{"formula": "tetragonal PbTiO3(001) thin film (space group P4mm) with rhodium (001) top and bottom electrodes shorted together", "case": "16 cation planes thick, ending in TiO2 below and PbO above, fcc Rh strained to fit the film, abrupt single-domain model, polarized toward the top interface, at the interface that the polarization points toward", "xc": "r²SCAN+rVV10", "remark": "not checked against measurements", "interfacial separation (outermost film cations to first electrode plane) [Å]": 2.61, "out-of-plane buckling of the electrode's atomic layer adjacent to the film [Å]": 0.08, "total Bader charge in the interface-side half of the electrode slab [e/nm²]": -1.46, "mean Bader charge on the outermost oxygen atoms of the film [e]": -1.16, "z(outermost O) − z(outermost cations) in the film (z pointing outward) [Å]": -0.49}
{"formula": "H-covered ZrN(100) at a coverage of 2.4 H atoms/nm², starting from the clean surface", "case": "removal of one surface atom as ZrH(g), 0.84 nm² slab cell", "xc": "rev-vdW-DF2//r²SCAN+rVV10", "remark": "not checked against measurements; an upper bound", "removal energy at the easiest site found, with any ligands taken from the surface [eV]": 8.86}
{"formula": "N on O's site with added H near the interface of amorphous SiO2 on β-Ga2O3(-201)", "case": "interface 1, 3.1 Å deep in β-Ga2O3", "xc": "HSE06", "remark": "one site in one model; the passivant doesn't stay bonded at the defect; not checked against measurements", "energy gain on capture of a free H atom (positive if bound) without change of the charge state +1 [eV]": 4.08, "binding energy (positive if bound) relative to a free H atom (Fermi level at the VBM of β-Ga2O3) [eV]": 5.26}
{"formula": "clean (110) surface of tantalum", "case": "surface Ta atom (bonded to 10 Ta, and to B of the adsorbate; level with the adsorbate-free surface's top heavy atom; Ta-Ta 2.80 to 3.33 Å, Ta-adsorbate B 2.72 Å) beside reacted BCl3 (split into BCl (on Ta) and 2 × Cl (on Ta)), surface coverage 0.81 nm⁻²", "xc": "r²SCAN on r²SCAN+rVV10 geometries", "remark": "other products may be lower", "Bader atomic charge q(Ta) in the electronic ground state [e]": 0.11, "final-state Bader charge of Ta, including the core-hole charge [e]": -0.61}
{"formula": "sphalerite-type CdTe", "case": "point defect Os_{Cd}, M_tot = 0 μ_B at q = +2, M_tot = 1 μ_B at q = +1", "xc": "HISS", "remark": "this method missed its lab check", "transition level ε(+2/+1) measured from the VBM [eV]": 0.43, "transition level ε(+2/+1) measured down from the CBM [eV]": 1.42}
{"formula": "non-crystalline In–Ga–Zn oxide with [In]:[Ga]:[Zn] = 1:3:6", "case": "Zn atom (bonded to 4 O; 3.09 Å from the defect) at interstitial H (charge +1; as a hydroxyl; nearest metals Zn at 2.4 Å, Zn at 2.4 Å, Zn at 2.5 Å, In at 2.8 Å and Ga at 2.8 Å)", "xc": "r2SCAN", "remark": "such values missed their lab check; a learned potential made the glass; includes a lasting rearrangement of the glass", "zinc-67 quadrupolar coupling C_Q [MHz]": -16.4, "electric field gradient asymmetry parameter": 0.29}
{"formula": "NbN", "sg": "#187", "case": "indium diffusion by exchange with a vacancy, on the N sublattice, in a pair with one N vacancy", "xc": "optB86b-vdW on r²SCAN geometries", "remark": "not checked against measurements", "solute–vacancy binding energy (positive = attractive) [eV]": 0.67}
{"formula": "diamond cubic Si", "case": "(Ni_{i} + In_{Si}) complex, charge 0, spin 1/2, about Cs symmetry, nucleus: Si with 4 Si at 2.36 Å, 5.89 Å from the atom with the most spin, mean of 2 alike", "xc": "DD-PBE0 on HSE06 geometries", "local spin population from Voronoi analysis [electrons]": 0.022}
{"formula": "pristine monoclinic WO3(001)", "case": "etch step ClF3(g) → ClF (on 1 O) + 2 F (each on 1 W) (ClF3 breaking its Cl-F bond), 1.08 nm² slab cell", "xc": "r²SCAN+rVV10", "remark": "the saddle covers only part of the step; the saddle may be that of another motion", "F-Cl separation at the saddle point (bond broken in the reaction) [Å]": 3.90, "lower-bound estimate of the imaginary harmonic frequency at the transition state [cm^-1]": 178}
{"formula": "cubic Y2O3", "sg": "#206", "case": "point defect Al_{Y}, charge -1, spin 1/2, on the Y site with 6 O at a mean 2.28 Å, about C1 symmetry, nucleus: O with 4 Y at 2.21 to 2.28 Å, 4.14 Å from the atom with the most spin", "xc": "DD-PBE0 on HSE06 geometries", "¹⁷O Fermi contact term [MHz]": -15.3, "electron–nuclear dipolar coupling constant T for ¹⁷O (A∥ = A_iso + 2T) [MHz]": -3.06, "local spin population from Voronoi analysis [electrons]": 0.064}
{"formula": "Mg-doped rock-salt SrO (4 Mg replacing Sr in 16 formula units)", "case": "single quasi-random supercell, zero stress", "xc": "HSE06 on r²SCAN+rVV10 geometries", "remark": "not checked against measurements", "energy relative to 0.75 rock-salt SrO + 0.25 rock-salt MgO [meV per formula unit]": 303.8}
{"formula": "zinc-blende GaAs", "case": "(Li_{i} + Be_{Ga}) complex, charge 0, C3v symmetry, local vibrational mode: the 4th highest of 4", "xc": "r2SCAN", "remark": "may depend on the cell's size and k-points", "fraction of the mode's kinetic energy localized on the defect's Li atom": 0.70, "largest single-atom fractional contribution to the mode kinetic energy among the 3 Ga neighbors 2.60 Å away from the Li of the defect": 0.05, "mode KE fraction on one Ga at 2.60 Å from defect Li (2nd highest of 3 values)": 0.05, "fraction of the mode's kinetic energy on a Ga atom 2.60 Å from the defect's Li atom (3rd largest fraction among 3 such atoms)": 0.05, "fraction of the mode's kinetic energy localized on the defect's Be atom": 0.04, "fraction of the mode's kinetic energy on one As atom 2.24 Å from the defect Be atom": 0.03}